Simulation summary

r2SCAN predicts that an O atom (bonded to 2 In and 1 Zn; 2.67 Å from the defect) at an O vacancy holding one H (charge +1; as H on metal; the missing O was bonded to 1 In and 2 Ga; nearest metals Ga at 1.8 Å, Ga at 1.8 Å, In at 2.2 Å, Zn at 3.4 Å and In at 3.4 Å) in amorphous InGaZnO4 of low density (5.53 g/cm³) (remark: such values missed their lab check; a learned potential made the glass) has a ¹⁷O quadrupolar coupling constant C_Q of -4.85 MHz and a ηQ of 0.68.
r2SCAN with semicore states predicts that an O atom (bonded to 3 In and 1 Ga at 1.88 to 2.40 Å) in a-In-Ga-O (cation ratio In:Ga = 1:1) (melt-quench model no. 2, without defects) (remark: such values missed their lab check; a learned potential made the glass) has a ¹⁷O quadrupolar coupling constant C_Q of -2.16 MHz.
HSE06 on r2SCAN geometries gives an O atom (bonded to 2 In and 1 Zn; 2.97 Å from the defect) at interstitial H (charge -1; as a hydroxyl; nearest metals Zn at 2.4 Å, Zn at 2.5 Å, In at 2.6 Å, In at 2.8 Å and In at 3.0 Å) in amorphous phase of In-Ga-Zn-O with 2:1:1 cation stoichiometry (remark: such values missed their lab check; a learned potential made the glass; metals trap two of the electrons, and in HSE06 such forms are almost never as stable as charge +1) a ¹⁷O quadrupolar coupling constant C_Q of 5.21 MHz.
r2SCAN predicts that an O atom (bonded to 3 In and 1 Zn; 2.84 Å from the defect) at an O vacancy holding two H (charge 0; as two H on metals; the missing O was bonded to 2 In and 1 Zn; nearest metals In at 2.1 Å, In at 2.1 Å, Zn at 2.2 Å, In at 3.2 Å and Zn at 3.2 Å) in amorphous phase of In-Ga-Zn-O with 5:1:3 cation stoichiometry (remark: such values missed their lab check; a learned potential made the glass) has a ¹⁷O quadrupolar coupling constant C_Q of -2.22 MHz and a ηQ of 0.41.
r2SCAN predicts that an O atom (bonded to 3 Ga; 2.73 Å from the defect) at interstitial H (charge +1; as a hydroxyl; nearest metals Ga at 2.3 Å, Ga at 2.4 Å, Ga at 2.4 Å, Ga at 2.8 Å and Ga at 3.0 Å) in amorphous Ga2O3 (remark: such values missed their lab check; a learned potential made the glass) has a ¹⁷O quadrupolar coupling constant C_Q of -3.57 MHz and a ηQ of 0.78.
HSE06 on r2SCAN geometries predicts that an O atom (neighbours Zn at 1.87 Å (which has 4 O), In at 2.05 Å (5 O), In at 2.07 Å (6 O); 2.4 Å from the defect) at interstitial H (charge -1; as H on metal; nearest metals Ga at 1.6 Å, Zn at 2.1 Å, In at 2.7 Å, Zn at 3.2 Å and Ga at 3.3 Å) in amorphous In-Ga-Zn oxide (In:Ga:Zn = 1:3:6) (remark: such values missed their lab check; a learned potential made the glass; usually not the lowest form at this charge; includes a lasting rearrangement of the glass) has a ¹⁷O quadrupolar coupling constant C_Q of 4.94 MHz and a ηQ of 0.26.
r2SCAN with semicore states gives an O atom (bonded to 1 In and 2 Zn at 1.90 to 2.06 Å) in amorphous In-Ga-Zn oxide (In:Ga:Zn = 1:3:2) (defect-free, quenched sample 7) (remark: such values missed their lab check; a learned potential made the glass) a ¹⁷O quadrupolar coupling constant C_Q of 4.78 MHz.
HSE06 on r2SCAN geometries predicts that an O atom (bonded to 3 In; to 4 In without the defect; 3.95 Å from the defect) at interstitial H (charge +1; as a hydroxyl; nearest metals In at 2.6 Å, In at 2.6 Å, In at 3.0 Å, In at 3.1 Å and In at 3.2 Å) in amorphous phase of In-Ga-Zn-O with 10:1:1 cation stoichiometry (remark: such values missed their lab check; a learned potential made the glass; includes a lasting rearrangement of the glass) has a ¹⁷O quadrupolar coupling constant C_Q of 3.24 MHz.
r2SCAN gives an O atom (neighbours Zn at 1.95 Å (which has 4 O), Zn at 2.14 Å (4 O), In at 2.16 Å (5 O), In at 2.25 Å (5 O); 2.63 Å from the defect) at an O vacancy (charge 0; the missing O was bonded to 1 In and 3 Zn; nearest metals In at 1.7 Å, Zn at 2.0 Å, Zn at 2.3 Å, Zn at 2.5 Å and Zn at 3.4 Å) in amorphous phase of In-Ga-Zn-O with 3:1:2 cation stoichiometry (remark: such values missed their lab check; a learned potential made the glass; it may ionize in a larger cell) a ¹⁷O quadrupolar coupling constant C_Q of 3.05 MHz and a ηQ of 0.57.
LAK on r2SCAN geometries gives an O atom (bonded to 1 In and 2 Ga; to 2 Ga without the defect; 3.91 Å from the defect) at an O vacancy (charge +2; the missing O was bonded to 4 In; nearest metals In at 2.4 Å, In at 2.6 Å, In at 2.6 Å, In at 2.7 Å and Ga at 3.8 Å) in amorphous In-Ga-Zn oxide (In:Ga:Zn = 3:2:1) (remark: such values missed their lab check; a learned potential made the glass) a ¹⁷O quadrupolar coupling constant C_Q of 3.71 MHz.
r2SCAN predicts that an O atom (bonded to 4 In at 2.13 to 2.32 Å) in a-In-Ga-O (cation ratio In:Ga = 3:1) (melt-quench model no. 1, without defects) (remark: such values missed their lab check; a learned potential made the glass) has a ¹⁷O quadrupolar coupling constant C_Q of -2.02 MHz and a ηQ of 0.36.
r2SCAN predicts that an O atom (of a hydroxyl; neighbours Zn at 2.03 Å (which has 6 O), In at 2.16 Å (5 O); H at 0.968 Å; 0.97 Å from the defect) at interstitial H (charge -1; as a hydroxyl; nearest metals Zn at 2.5 Å, In at 2.6 Å, In at 2.6 Å, Ga at 2.7 Å and Zn at 2.9 Å) in amorphous phase of In-Ga-Zn-O with 5:1:6 cation stoichiometry (remark: such values missed their lab check; a learned potential made the glass; it may ionize in a larger cell; metals trap two of the electrons, and in HSE06 such forms are almost never as stable as charge +1) has a ¹⁷O quadrupolar coupling constant C_Q of -6.66 MHz and a ηQ of 0.43.
HSE06 on r2SCAN geometries gives an O atom (bonded to 2 In and 1 Ga; 2.56 Å from the defect) at an O vacancy holding two H (charge +2; as one H on metal and a hydroxyl; the missing O was bonded to 1 In and 2 Ga; nearest metals Ga at 2.0 Å, In at 2.0 Å, Ga at 2.5 Å, Zn at 3.5 Å and Ga at 3.5 Å) in amorphous phase of In-Ga-Zn-O with 2:3:1 cation stoichiometry (remark: such values missed their lab check; a learned potential made the glass) a ¹⁷O quadrupolar coupling constant C_Q of 4.85 MHz.
HSE06 on r2SCAN geometries gives an O atom (bonded to 1 In and 4 Zn; to 1 In and 3 Zn without the defect; 3.25 Å from the defect) at interstitial H (charge -1; as a hydroxyl; nearest metals Zn at 2.3 Å, Zn at 2.6 Å, Zn at 2.6 Å, Zn at 2.6 Å and Zn at 2.7 Å) in a-In-Zn-O (cation ratio In:Zn = 1:2) (remark: such values missed their lab check; a learned potential made the glass; it may ionize in a larger cell; metals trap two of the electrons, and in HSE06 such forms are almost never as stable as charge +1; the sign means little, as η is near 1) a ¹⁷O quadrupolar coupling constant C_Q of 2.32 MHz.
LAK on r2SCAN geometries predicts that an O atom (bonded to 2 In and 2 Zn; to 2 In and 1 Zn without the defect; 3.69 Å from the defect) at an O vacancy holding two H (charge +2; as one H on metal and a hydroxyl; the missing O was bonded to 2 In and 2 Zn; nearest metals In at 2.0 Å, Zn at 2.5 Å, In at 2.8 Å, Zn at 3.1 Å and Zn at 3.5 Å) in amorphous phase of In-Ga-Zn-O with 1:1:2 cation stoichiometry (remark: such values missed their lab check; a learned potential made the glass) has a ¹⁷O quadrupolar coupling constant C_Q of 2.33 MHz.
LAK on r2SCAN geometries gives an O atom (bonded to 3 Ga; 2.45 Å from the defect) at an O vacancy (charge 0; the missing O was bonded to 2 In and 2 Ga; nearest metals In at 2.0 Å, In at 2.0 Å, Ga at 2.1 Å, Ga at 2.5 Å and Ga at 3.1 Å) in a-In-Ga-O (cation ratio In:Ga = 1:5) (remark: such values missed their lab check; a learned potential made the glass) a ¹⁷O quadrupolar coupling constant C_Q of 6.07 MHz.
LAK on r2SCAN geometries predicts that an O atom (bonded to 3 In at 2.03 to 2.09 Å) in a-In-Zn-O (cation ratio In:Zn = 5:1) (melt-quench model no. 1, without defects) (remark: such values missed their lab check; a learned potential made the glass) has a ¹⁷O quadrupolar coupling constant C_Q of 4.78 MHz.
LAK on r2SCAN geometries gives an O atom (bonded to 3 In; 3.40 Å from the defect) at interstitial H (charge +1; as a hydroxyl; nearest metals Zn at 2.3 Å, In at 2.6 Å, In at 2.7 Å, In at 2.8 Å and In at 2.8 Å) in a-In-Zn-O (cation ratio In:Zn = 2:1) (remark: such values missed their lab check; a learned potential made the glass) a ¹⁷O quadrupolar coupling constant C_Q of 4.39 MHz.
r2SCAN predicts that an O atom (bonded to 2 In and 1 Ga; 3.81 Å from the defect) (the higher in coupling of 2 such) at an O vacancy holding two H (charge 0; as two H on metals; the missing O was bonded to 3 In; nearest metals In at 2.1 Å, In at 2.1 Å, In at 2.1 Å, Ga at 3.2 Å and Zn at 3.7 Å) in amorphous phase of In-Ga-Zn-O with 1:2:1 cation stoichiometry (remark: such values missed their lab check; a learned potential made the glass) has a ¹⁷O quadrupolar coupling constant C_Q of 5.00 MHz and a ηQ of 0.62.
r2SCAN gives an O atom (bonded to 3 Ga; 3.63 Å from the defect) at interstitial H (charge -1; as H on metal; nearest metals Zn at 1.7 Å, Zn at 1.8 Å, Ga at 2.5 Å, Zn at 3.1 Å and Ga at 3.3 Å) in a-Ga-Zn-O (cation ratio Ga:Zn = 1:1) (remark: such values missed their lab check; a learned potential made the glass; usually not the lowest form at this charge) a ¹⁷O quadrupolar coupling constant C_Q of 5.35 MHz and a ηQ of 0.40.
r2SCAN gives an O atom (bonded to 4 In; 2.75 Å from the defect) at an O vacancy holding one H (charge +1; as H on metal; the missing O was bonded to 3 In and 1 Ga; nearest metals In at 2.1 Å, Ga at 2.2 Å, In at 2.3 Å, In at 2.7 Å and Zn at 3.0 Å) in amorphous phase of In-Ga-Zn-O with 4:1:1 cation stoichiometry (remark: such values missed their lab check; a learned potential made the glass) a ¹⁷O quadrupolar coupling constant C_Q of 3.15 MHz and a ηQ of 0.07.
r2SCAN gives an O atom (bonded to 2 In and 2 Zn; to 2 In and 1 Zn without the defect; 2.97 Å from the defect) at interstitial H (charge -1; as a hydroxyl; nearest metals Zn at 2.4 Å, Zn at 2.4 Å, In at 2.5 Å, In at 2.6 Å and Zn at 3.4 Å) in a-In-Zn-O (cation ratio In:Zn = 1:3) (remark: such values missed their lab check; a learned potential made the glass; it may ionize in a larger cell; metals trap two of the electrons, and in HSE06 such forms are almost never as stable as charge +1) a ¹⁷O quadrupolar coupling constant C_Q of 4.16 MHz and a ηQ of 0.74.
HSE06 on r2SCAN geometries gives an O atom (bonded to 3 Ga; 2.73 Å from the defect) at an O vacancy (charge 0; the missing O was bonded to 3 Ga; nearest metals Ga at 1.6 Å, Ga at 1.6 Å, Ga at 2.3 Å, Ga at 3.3 Å and Ga at 3.7 Å) in a-Ga-Zn-O (cation ratio Ga:Zn = 5:1) (remark: such values missed their lab check; a learned potential made the glass) a ¹⁷O quadrupolar coupling constant C_Q of 6.01 MHz.
HSE06 on r2SCAN geometries gives an O atom (bonded to 2 In, 1 Ga and 1 Zn; 3.87 Å from the defect) at interstitial H (charge -1; as H on metal; nearest metals Ga at 1.6 Å, Ga at 2.1 Å, Zn at 2.9 Å, Ga at 3.2 Å and Ga at 3.2 Å) in amorphous In-Ga-Zn oxide (In:Ga:Zn = 2:1:2) (remark: such values missed their lab check; a learned potential made the glass; usually not the lowest form at this charge; the sign means little, as η is near 1) a ¹⁷O quadrupolar coupling constant C_Q of 3.03 MHz.